Simulation summary

[Cr(H2O)6]³⁺ + C3H3N2⁻ ⇌ [Cr(C3H4N2)(OH)(H2O)4]²⁺ + H2O in water, ligand, in any protonation state: imidazole
functional: LC-ωPBE-D3(BJ)/SMD//B3LYP-D4 with no outer waters
remark: the same calculation in ωB97M-V/SMD missed its lab check; the method's mean absolute error on like measurements is 8.8 log units
common logarithm of the equilibrium binding constant at 25 °C: 30.3

GaN (P63mc), wurtzite, uniaxial compression along [10-10], all other stress components relaxed
functional: r2SCAN
compressive Cauchy stress at a compressive strain of 0.8%: 2.37 GPa
compressive Cauchy stress at a compressive strain of 2%: 6.01 GPa
compressive Cauchy stress at a compressive strain of 4%: 12.0 GPa
compressive Cauchy stress at a compressive strain of 6%: 17.7 GPa
compressive Cauchy stress at a compressive strain of 8%: 23.2 GPa
compressive Cauchy stress at a compressive strain of 10%: 28.3 GPa

monoclinic (P21/c) Hf0.5Zr0.5O2 with La on 6.25% of the cation sites, Ga on 6.25% of the cation sites and compensating vacancies on 3.12% of the O sites, stress-free, one quasi-random Hf14Zr14La2Ga2O62 cell
functional: PBEsol
remark: not checked against measurements
calculated VBM–CBM gap (counting any defect levels): 3.83 eV

Ti2AlC (P63/mmc), Co on Ti's site
functional: RPBE on r²SCAN geometries
remark: not checked against measurements
solution energy of Co relative to bulk Co and bulk Ti: 2.17 eV

amorphous SiO2 with 4.1 OH per nm², etch step (*O)2SiCl2 + HCl(g) + H2O(g) → (*O)SiCl3 + *OH + H2O(g) (HCl breaking the Si-O back bond, with H2O as the proton's relay; once the site has reacted with 1 HCl), at the Si that starts bonded to O at 1.60, O at 1.61, Cl at 2.02 and Cl at 2.04 Å, whose 1.61 Å bond breaks, 1.45 nm² cell
functional: HSE06-D3(BJ)//r²SCAN+rVV10 with a ωB97M-V cluster correction
remark: not checked against measurements; one patch of a glass that a learned potential made; one site of one small amorphous model; the surface is metastable, as it has a lower form
total adsorption energy of the two co-adsorbed reactants (negative for exothermic adsorption): -1.08 eV
overall reaction energy (isolated reactants to isolated products): -0.07 eV
energy of the adsorbed products relative to the separated reactants: -0.58 eV
desorption energy of the gas-phase product: 0.51 eV

amorphous indium gallium zinc oxide with an atomic ratio of In:Ga:Zn = 2:2:1, mean spectrum of 8 random O atoms, defect-free, melt-quenched sample 3, broadened by 1 eV, energy scale aligned to the experimental peak of ZnO
functional: r²SCAN with a full core hole
remark: such values missed their lab check; a learned potential made the glass
O K-edge XANES onset energy at σ = 0.25 Mb: 531.66 eV
spectral centroid Ec of the oxygen K-edge absorption in the range 528 to 548 eV: 538.47 eV
O K-edge XAS peak position (1st of 2 peaks): 533.5 eV
energy of the 2nd of 2 peaks in the O K-edge XANES: 538.2 eV

gaseous GaCl(PH3)⁻, doublet, anion of: chloro(phosphine)gallium
functional: ωB97X-D3(BJ)
zero point energy (ZPE): 0.722 eV
lowest harmonic vibrational frequency: 94 1/cm
largest harmonic wavenumber: 2462 1/cm

gaseous isopropoxodimethylaluminium (AlMe2(OiPr)), C atom (bonded to H, O and 2 C), gas phase, single molecule
functional: r²SCAN on r²SCAN+rVV10 geometries
atoms-in-molecules (AIM) charge on C in the ground state: 0.58 e
Bader atomic charge q(C) in the core-hole final state, hole charge counted: -0.53 e

F⁻-induced Si–N bond scission in Si(NH2)F2-N(SiH3)2 (a cluster representing silicon nitride) in water, 3 additional explicit H₂O, etchant at 1 mol L⁻¹, associative reaction path
functional: ωB97M-V/SMD//B3LYP-D4
remark: this method missed its lab check
TS4 free energy referenced to the infinitely separated reactants (Si–N bond rupture and H transfer, 25 °C): 30.8 kJ mol⁻¹
ΔG(separated reactants → product complex) at 25 °C: -32.3 kJ mol⁻¹

loss of one H from SiHOC(CH3)(CHC(CH3)(O))* to form SiOC(CH3)(CHC(CH3)(O))* and H* on Si-terminated CoSi2(111)
functional: rev-vdW-DF2
Si–H distance in the transition state, breaking bond: 2.58 Å
ν‡ (magnitude of the imaginary frequency, fixed slab): 429 1/cm
q_Bader(ads) at the TS: -1.68 e
change in forward activation energy on including zero-point energy: -0.08 eV

reaction Cu(dmap)2* → Cu(CH3N(CH3)CH2CH(CH2)O)(dmap)* + H* on Al-terminated θ-CuAl2(001) precovered with 5.5 CH3 per nm², 1.83 nm² cell, dmap: 1-dimethylamino-2-propoxide
functional: r²SCAN+rVV10//rev-vdW-DF2
remark: the same calculation in rev-vdW-DF2 missed its lab check on clean surfaces' barriers; the surface itself rearranges; the layer rearranges into a higher form than its reference, and a lower one may exist
intrinsic activation energy of the surface step, from the adsorbed reactant: 1.68 eV
energy of the activated complex relative to the reactant in the gas phase: -2.12 eV

the reaction Rh(acac)3(g) + 9 H2O(g) → Rh(s) + 15 CO(g) + 39/2 H2(g), acac: acetylacetonate
functional: ωB97M-V with measured sublimation enthalpies
remark: this method missed its lab check
enthalpy of reaction at 298 K: 17.06 eV

bixbyite In2O3 (Ia-3), Mo-for-In substitution, In site type: 6 × O at mean 2.19 Å, spin polarization 1 μB at q = +2 and 2 μB at q = +1, metastable minimum used for q = +2
functional: r2SCAN
configuration coordinate displacement ΔQ for the +2/+1 transition: 1.32 amu^½ Å
largest single-atom relaxation between charge states +2 and +1: 0.11 Å

gas-phase ion-pair formation e⁻ + i-C3F7I → CF3CICF3⁺ + F⁻ + e⁻, parent molecule: heptafluoro-2-iodopropane
functional: r²SCAN-D4//ωB97X-D3(BJ)
remark: not checked against measurements
thermochemical threshold Eth(0 K): 10.27 eV

amorphous SiC:H with a hydrogen content of 42 at.% (simulation cell Si40C44H60), one Kr atom, lowest-energy solute site in one amorphous cell, centred 2.23 Å from the nearest atom of the solute-free host, minimum solute–host separation r(Kr–H) = 2.48 Å
functional: rev-vdW-DF2 on r²SCAN+rVV10 geometries
remark: not checked against measurements; the glass is a bond-switching model
solution energy E_sol (gas-phase reference, negative = bound): 0.25 eV

polar orthorhombic (Pca21) Hf0.5Zr0.5O2 with Si on 9.38% of the cation sites, stress-free, one quasi-random Zr15Hf14Si3O64 cell
functional: r²SCAN+rVV10
Si effective coordination number: 4.8
average length of bonds to Si: 1.752 Å
Hf effective coordination number: 6.3
average length of bonds to Hf: 2.110 Å
Zr effective coordination number: 6.4
average length of bonds to Zr: 2.131 Å

amorphous Al2O3 with 7.2 OH per nm², bis(cyclopentadienyl)dihydridomolybdenum adsorbed on a full inhibitor layer of (dimethylamino)trimethylsilane (bound by SiMe3(NMe2) + H* → SiC3H9* + C2H7N; 2.7 per nm²), 1.11 nm² cell, gas at 10 Pa
functional: transition-state theory on optB88-vdW//r²SCAN+rVV10
remark: not checked against measurements; one patch of a glass that a learned potential made; the slab has a lower form; with estimated vibrations
log10(θ) at adsorption-desorption equilibrium for the intact molecule, 250 °C, reactions ignored: -5.7

the gas-phase reaction Si(CH3)3(OC(CH3)(CHC(CH3)(O))) → Si(CH3)3(OC(CH3)(CHCO)) + CH3
functional: optB88-vdW//PBE0-D3(BJ)
enthalpy change for the reaction at 298 K: 334.4 kJ mol⁻¹

Co(CO)3(NO)* + O* → Co(CO)2(NO)* + CO2* step on the (0001) surface of Co
functional: r²SCAN+rVV10//rev-vdW-DF2
remark: the same calculation in rev-vdW-DF2 missed its lab check; a ligand is bound by another atom than usual; its magnetic state may differ from rev-vdW-DF2's; only an estimate, as no saddle converged
Ea relative to separately adsorbed reactants: 1.54 eV

gas-phase reaction SiCl3(CH2CH2CH3) + Si(O)(OSiH3)3 → SiCl3(CH2CH2CH2) + Si(OH)(OSiH3)3, second reactant: a molecular model of a non-bridging oxygen, which is an Si-O radical; surface modeled: silica
functional: transition-state theory with Eckart tunneling on PBE0-D3(BJ)//ωB97X-D3(BJ)
remark: not checked against measurements; overstated, as the saddle lies below the reactants
log10(k∞/cm³ molecule⁻¹ s⁻¹) at 100 °C: -13.7
log10(k∞/cm³ molecule⁻¹ s⁻¹) at 200 °C: -14.5
log10(k∞/cm³ molecule⁻¹ s⁻¹) at 300 °C: -15.0
log10(k∞/cm³ molecule⁻¹ s⁻¹) at 400 °C: -15.4

IrAl (Pm-3m), freestanding (110) thin film (t = 2.96 nm), number of atomic layers N = 14
functional: RPBE on rescaled r²SCAN geometries
remark: this method missed its lab check on elements' work functions
electron work function: 4.91 eV

H3O⁺-mediated Si–O bond hydrolysis in Si(OH)3–OSi(OH)F2 (SiO2 cluster model) in aqueous solution, 3 additional explicit H₂O, etchant at 1 mol L⁻¹, associative reaction path
functional: B3LYP-D4/C-PCM
remark: this method missed its lab check; probably too high, as the hydronium must stay beside the bond
Gibbs energy change at 25 °C on going from the structure at the foot of the ωB97M-V barrier to the one at its top: 94.1 kJ mol⁻¹

isolated Ti⁰–Ru⁰ atom pair, putative electronic ground state
functional: scalar-relativistic r²SCAN
energy separation of the two lowest-lying electronic configurations found at an internuclear distance of 1.2 Å: 0.99 eV
energy separation of the two lowest-lying electronic configurations found at an internuclear distance of 1.3 Å: 0.86 eV
energy separation of the two lowest-lying electronic configurations found at an internuclear distance of 1.4 Å: 0.86 eV
energy separation of the two lowest-lying electronic configurations found at an internuclear distance of 1.5 Å: 0.95 eV

otherwise H-passivated (110) surface of Si, band of the twist of SiH2 bonded to Cl and Ge (one mode per cell) at the reacting site after the step SiH2Cl2(g) → SiH2Cl* + Cl* (at two bonded surface atoms (bare Ge and bare Ge)), cell area 1.3 nm²
functional: r²SCAN+rVV10
remark: the product may have lower forms
harmonic wavenumber: 694 1/cm
harmonic wavenumber ν̃ of the deuterated analogue (D instead of H): 498 1/cm

ferroelectric Pca21-phase HfO2 with uncompensated V_O (1.56% of O sites), (111) film at 0% biaxial strain, Hf32O63 cell, uniform polarization reversal with oxygen crossing the cation planes, through Pbcm
functional: r²SCAN+rVV10
remark: this method missed its lab check; real films switch at far lower fields
ideal coercive field from the steepest point of the switching energy profile, forward: 17.5 MV/cm
backward intrinsic coercive field (maximum-slope estimate from the switching path): 17.9 MV/cm

gaseous ReO3F, name: fluorotrioxorhenium
functional: CCSD(T)//ωB97X-D3(BJ)
remark: not checked against measurements
ionisation energy (vertical): 12.65 eV
ionization energy (adiabatic): 12.31 eV
vertical electron affinity: 0.90 eV
adiabatic electron affinity Eea: 1.76 eV
VDE (anion): 2.56 eV

gaseous HfOI⁻, singlet, anion of: iodooxohafnium
functional: ωB97X-D3(BJ)
Hirshfeld charge of the hafnium atom: -0.05 e
Hirshfeld charge of the oxygen atom: -0.57 e
Hirshfeld charge of the iodine atom: -0.38 e

surface-fluorinated wurtzite ZnO(10-10), θ(F) = 11.9 nm⁻², reaction ZnI* + F* + SiI4(g) → ZnI2* + SiFI3(g) at a top Zn atom (originally bonded to 4 F and 1 O), 1.34 nm² surface cell
functional: HSE06-D3(BJ)//r²SCAN+rVV10
remark: not checked against measurements; a state may be metastable; the surface is metastable, as it has a lower form
ligand uptake energy (negative = exothermic): -1.19 eV

Cu(111) (clean surface), reaction Hf(NMe2)4 → Hf(NMe2)3* + NMe2* (Hf(NMe2)4 = tetrakis(dimethylamido)hafnium) at a full inhibitor layer of HCOOH (bound by HCOOH → CHO2* + ½ H2; 6.7 per nm²), 1.48 nm² supercell
functional: r²SCAN+rVV10
remark: not checked against measurements; the inhibitors move aside, over an unknown barrier
energy change of reaction from isolated reactants to adsorbed products: -1.25 eV

monoclinic ZrO2, Mg-for-Zr substitution
functional: r²SCAN with HSE06 band edges
remark: a further charge may be stable
maximum stable charge state, q_max: 0.00 e
lowest stable defect charge state: -2 e

layer of SiO2 on top of Si3N4, N atom (bonded to 1 H at 1.01 Å and 2 Si at 1.71 to 1.74 Å; 2.9 Å into the amorphous Si3N4 from the interface) in a stack
functional: HSE06 ΔSCF
remark: atoms' shifts narrowly missed their lab check; one small model of the interface
N 1s binding energy shift relative to the average inside the amorphous Si3N4: 0.38 eV

low-density non-crystalline InGaZnO4 (mass density 5.53 g/cm³), Ga atom (bonded to 4 O at 1.82 to 1.85 Å), sample 8, generated by quenching, no defect introduced
functional: r2SCAN
remark: such values missed their lab check; a learned potential made the glass
gallium-71 quadrupolar coupling C_Q: -7.4 MHz
quadrupolar asymmetry parameter ηQ: 0.68